DFT results

compound & space group & theory & mean density of states in a window of roughly ±0.4 eV centred on E$_{F}$ [states/eV per atom] \\
\hline
Ca1 Hf1 P4 Y2 & P2/m & vdW-DF-cx & 0.172 \\